{"formula": "cleavage of the Si–O bond by H2O2 (O–O bond retained) in water for the SiF3-OSiH3 cluster model of SiO2", "case": "associative pathway, 3 additional explicit waters, etchant concentration 1 mol/L", "xc": "LC-ωPBE-D3(BJ)/SMD//B3LYP-D4", "remark": "this method missed its lab check; the change with temperature is unreliable", "base-10 logarithm of the per-bond Eyring rate in s⁻¹ at 80 °C and an etchant concentration of 1 mol L⁻¹": 2.2}
{"formula": "cleavage of the Ga–N bond by HBr in water for the GaCl2(H2O)-NH2 cluster model of GaN", "case": "via initial addition of the incoming ligand to the metal, 1 M etchant as a preformed complex, 3 added explicit waters", "xc": "ωB97M-V/C-PCM//B3LYP-D4", "remark": "this method missed its lab check; the change with temperature is unreliable; the metal has fewer neighbors than in many solids, so may react far more easily than its film; the metal may hold too few waters; ωB97M-V's barriers on metals are below measured ones", "log10 of the per-bond transition state theory rate in s⁻¹ at 80 °C with 1 M preformed etchant complex": 5.9}
{"formula": "H3PO4-aided aqueous reaction of water with the SiGe model cluster Si(GeH3)2(OH)-GeH3 that breaks the Si–Ge bond", "case": "3 extra explicit H2O, [etchant] = 1 M, direct route, no adduct", "xc": "r2SCAN-D4/SMD//B3LYP-D4", "remark": "this method missed its lab check; the change with temperature is unreliable; ωB97M-V's barriers for Ge and SiGe are far above those from measured etch rates", "base-10 logarithm of the per-bond Eyring rate in s⁻¹ at 80 °C and an etchant concentration of 1 mol L⁻¹": -2.9, "base-10 logarithm of the per-bond Eyring rate in s⁻¹ at 160 °C and an etchant concentration of 1 mol L⁻¹": -2.1}
{"formula": "the aqueous cleavage of the Si-O bond of Si(OSiH3)F2-OSiH3 (a cluster model of SiO2) by water", "case": "6 further explicit waters, in pure water, associative path", "xc": "r2SCAN-D4/SMD//B3LYP-D4", "remark": "this method missed its lab check; the change with temperature is unreliable", "log10 of the reaction rate per bond in 1/s from the Eyring equation for pure water at 80 °C": 5.5, "log10 of the reaction rate per bond in 1/s from the Eyring equation for pure water at 160 °C": 5.0}
{"formula": "aqueous cleavage of the Ti-N bond of Ti(NH2)3-NHTi(NH2)3 (a cluster model of a nitrogen-rich nitride of Ti) by HF2⁻", "case": "3 additional explicit water molecules, 1 M etchant, pathway in which the metal first binds the incoming group", "xc": "ωB97M-V/SMD//B3LYP-D4", "remark": "this method missed its lab check; rough, as its top isn't a saddle; the metal has fewer neighbors than in many solids, so may react far more easily than its film; the metal may hold too few waters; ωB97M-V's barriers on metals are below measured ones; forms with a further bridge, which can be much lower, were left out", "base-10 logarithm of the per-bond Eyring rate in s⁻¹ at 25 °C and an etchant concentration of 1 mol L⁻¹": 5.5}
{"formula": "oxidative attack of HO2⁻ on the Si–Si bond of the SiF3–SiH(SiH3)2 cluster model of Si in water", "case": "with 3 extra water molecules treated explicitly, 1 mol L⁻¹ etchant, oxidation via a multistep mechanism", "xc": "r2SCAN-D4/SMD//B3LYP-D4", "remark": "this method missed its lab check; the change with temperature is unreliable; another path, with a much lower barrier, may be taken instead", "base-10 logarithm of the per-bond Eyring rate in s⁻¹ at 80 °C and an etchant concentration of 1 mol L⁻¹": 8.6}
{"formula": "scission of the Ge–O linkage in Ge(GeH3)2(OH)–OGeH3 (cluster representing the native oxide on Ge) by HF in water", "case": "associative pathway, 3 additional explicit waters, etchant concentration 1 mol/L", "xc": "r2SCAN-D4/SMD//B3LYP-D4", "remark": "this method missed its lab check; the change with temperature is unreliable", "base-10 logarithm of the per-bond Eyring rate in s⁻¹ at 80 °C and an etchant concentration of 1 mol L⁻¹": 4.8}
{"formula": "the aqueous oxidation of the Si-H bond of SiH2(CH3)-H (a cluster model of hydrogen-rich SiC or SiCO) by HO2⁻", "case": "3 further explicit waters, etchant at 1 mol/L, multistep oxidation", "xc": "PBE0-D3(BJ)/SMD//B3LYP-D4", "remark": "this method missed its lab check; the change with temperature is unreliable", "base-10 logarithm of the per-bond Eyring rate in s⁻¹ at 80 °C and an etchant concentration of 1 mol L⁻¹": 0.6}
{"formula": "oxidative attack of peracetic acid on the Si–Ge bond of Si(OH)F2–GeH3 (a cluster mimicking SiGe) in aqueous medium", "case": "with 3 extra water molecules treated explicitly, 1 mol L⁻¹ etchant, oxidation via a multistep mechanism", "xc": "LC-ωPBE-D3(BJ)/SMD//B3LYP-D4", "remark": "this method missed its lab check; the change with temperature is unreliable; ωB97M-V's barriers for Ge and SiGe are far above those from measured etch rates", "base-10 logarithm of the per-bond Eyring rate in s⁻¹ at 80 °C and an etchant concentration of 1 mol L⁻¹": -0.9}
{"formula": "oxidative attack of aqueous HO2⁻ on the Ge–Si bond of the Ge(SiH3)(OH)F–SiH3 cluster model of SiGe", "case": "with 3 extra water molecules treated explicitly, 1 mol L⁻¹ etchant, oxidation via a multistep mechanism", "xc": "ωB97M-V/C-PCM//B3LYP-D4", "remark": "this method missed its lab check; the change with temperature is unreliable; ωB97M-V's barriers for Ge and SiGe are far above those from measured etch rates", "base-10 logarithm of the per-bond Eyring rate in s⁻¹ at 80 °C and an etchant concentration of 1 mol L⁻¹": 5.5}
{"formula": "F⁻-induced cleavage of the Si-C bond of Si(OH)3-CH2F in water (cluster model of an as-deposited or plasma-treated low-k film)", "case": "associative pathway, 3 additional explicit waters, etchant concentration 1 mol/L", "xc": "PBE0-D3(BJ)/SMD//B3LYP-D4", "remark": "this method missed its lab check; the change with temperature is unreliable", "base-10 logarithm of the per-bond Eyring rate in s⁻¹ at 80 °C and an etchant concentration of 1 mol L⁻¹": -8.7}
{"formula": "aqueous cleavage of the Si-H bond of SiH-H on an edge of a ten-atom cage cut from silicon and capped with H, as on a (100) face (a cluster model of silicon) by HF2⁻ with NH4⁺", "case": "explicit solvation by 3 extra waters, 1 molar etchant in preassociated form, associative channel", "xc": "ωB97M-V/C-PCM//B3LYP-D4", "remark": "this method missed its lab check; the change with temperature is unreliable", "log10 of the per-bond transition state theory rate in s⁻¹ at 80 °C with 1 M preformed etchant complex": -2.0}
{"formula": "aqueous reaction GeF3-OSi(OH)3 + HF (Ge–O cleavage, Ge silicate cluster model)", "case": "associative pathway, 3 additional explicit waters, etchant concentration 1 mol/L", "xc": "ωB97M-V/C-PCM//B3LYP-D4", "remark": "this method missed its lab check; the change with temperature is unreliable", "base-10 logarithm of the per-bond Eyring rate in s⁻¹ at 80 °C and an etchant concentration of 1 mol L⁻¹": 5.4}
{"formula": "the aqueous cleavage of the Si-O bond of Si(OH)3-OSi(OH)2F (a cluster model of SiO2) by water", "case": "3 further explicit waters, in pure water, associative path", "xc": "PBE0-D3(BJ)/SMD//B3LYP-D4", "remark": "this method missed its lab check; the change with temperature is unreliable", "log10 of the reaction rate per bond in 1/s from the Eyring equation for pure water at 80 °C": 0.8, "log10 of the reaction rate per bond in 1/s from the Eyring equation for pure water at 160 °C": 1.1}
{"formula": "aqueous cleavage of the Si-O bond of SiF-O at a corner of the cube Si8O12, whose other corners bear H (a cluster model of SiO2) by water", "case": "3 additional explicit water molecules, pure water, associative mechanism", "xc": "PBE0-D3(BJ)/SMD//B3LYP-D4", "remark": "this method missed its lab check; the change with temperature is unreliable", "log10 of the reaction rate per bond in 1/s from the Eyring equation for pure water at 80 °C": 1.7, "log10 of the reaction rate per bond in 1/s from the Eyring equation for pure water at 160 °C": 2.4}
{"formula": "aqueous oxidation of the Si-H bond of Si(SiH3)F2-H (a cluster model of silicon) by H2O2 with HF", "case": "3 more explicit waters, c(etchant) = 1 mol/L, etchant preassembled, oxidation in multiple steps", "xc": "ωB97M-V/C-PCM//B3LYP-D4", "remark": "this method missed its lab check; the change with temperature is unreliable", "log10 of the per-bond transition state theory rate in s⁻¹ at 80 °C with 1 M preformed etchant complex": -2.2}
{"formula": "reaction in water of the H2F3⁻ anion with the silicon nitride model compound Si(NHSiH3)(OH)2-NHSiH3 to break the Si–N bond", "case": "associative pathway, 3 additional explicit waters, etchant concentration 1 mol/L", "xc": "ωB97M-V/C-PCM//B3LYP-D4", "remark": "this method missed its lab check; the change with temperature is unreliable; ωB97M-V's Si-N barriers are far below those from measured etch rates", "base-10 logarithm of the per-bond Eyring rate in s⁻¹ at 80 °C and an etchant concentration of 1 mol L⁻¹": 2.4}
{"formula": "the aqueous cleavage of the Si-N bond of Si(NHSiH3)(OH)2-NHSiH3 (a cluster model of silicon nitride) by water (helped by NH3)", "case": "3 further explicit waters, etchant at 1 mol/L, associative path", "xc": "LC-ωPBE-D3(BJ)/SMD//B3LYP-D4", "remark": "this method missed its lab check; the change with temperature is unreliable; ωB97M-V's Si-N barriers are far below those from measured etch rates", "base-10 logarithm of the per-bond Eyring rate in s⁻¹ at 80 °C and an etchant concentration of 1 mol L⁻¹": 1.3}
{"formula": "Si–N bond cleavage in the silicon nitride cluster model Si(NHSiH3)F2-NHSiH3 by F⁻ with NH4⁺ in aqueous solution", "case": "explicit solvation by 3 extra waters, 1 molar etchant in preassociated form, associative channel", "xc": "r2SCAN-D4/SMD//B3LYP-D4", "remark": "this method missed its lab check; the change with temperature is unreliable; a lower path may exist; ωB97M-V's Si-N barriers are far below those from measured etch rates", "log10 of the per-bond transition state theory rate in s⁻¹ at 80 °C with 1 M preformed etchant complex": 4.8}
{"formula": "NH3-assisted Si(NH2)F2-N(SiH3)2 + H2O reaction (aqueous Si–N cleavage, silicon nitride cluster model)", "case": "associative pathway, 3 additional explicit waters, etchant concentration 1 mol/L", "xc": "LC-ωPBE-D3(BJ)/SMD//B3LYP-D4", "remark": "this method missed its lab check; the change with temperature is unreliable; ωB97M-V's Si-N barriers are far below those from measured etch rates", "base-10 logarithm of the per-bond Eyring rate in s⁻¹ at 80 °C and an etchant concentration of 1 mol L⁻¹": 6.1}
{"formula": "water-induced Ge–O bond scission in aqueous GeH2(SiH3)-OH (a molecular model of SiGe)", "case": "3 additional explicit water molecules, pure water, associative mechanism", "xc": "LC-ωPBE-D3(BJ)/SMD//B3LYP-D4", "remark": "this method missed its lab check; the change with temperature is unreliable", "log10 of the reaction rate per bond in 1/s from the Eyring equation for pure water at 80 °C": -3.8, "log10 of the reaction rate per bond in 1/s from the Eyring equation for pure water at 160 °C": -2.1}
{"formula": "SiH2(GeH3)-GeH3 + H2O2 reaction in water (Si–Ge bond oxidation, cluster model of SiGe)", "case": "single-step oxidation in 1 M etchant, 4 extra water molecules treated explicitly", "xc": "PBE0-D3(BJ)/SMD//B3LYP-D4", "remark": "this method missed its lab check; the change with temperature is unreliable; ωB97M-V's barriers for Ge and SiGe are far above those from measured etch rates", "base-10 logarithm of the per-bond Eyring rate in s⁻¹ at 80 °C and an etchant concentration of 1 mol L⁻¹": -5.3}
{"formula": "Si–O cleavage reaction Si(OSiH3)(CH3)2–OSiH3 + OH⁻ + N(CH3)4⁺ in water (cluster model of low-κ OSG)", "case": "explicit solvation by 3 extra waters, 1 molar etchant in preassociated form, associative channel", "xc": "LC-ωPBE-D3(BJ)/SMD//B3LYP-D4", "remark": "this method missed its lab check; the change with temperature is unreliable", "log10 of the per-bond transition state theory rate in s⁻¹ at 80 °C with 1 M preformed etchant complex": 1.7}
{"formula": "water-induced Si–O bond scission in aqueous SiF3-OSiH3 (a molecular model of SiO2)", "case": "4 additional explicit water molecules, pure water, associative mechanism", "xc": "DLPNO-CCSD(T)/CBS//B3LYP-D4 plus ωB97M-V/SMD solvation", "remark": "this method missed its lab check; the change with temperature is unreliable", "log10 of the reaction rate per bond in 1/s from the Eyring equation for pure water at 80 °C": 5.4, "log10 of the reaction rate per bond in 1/s from the Eyring equation for pure water at 160 °C": 5.3}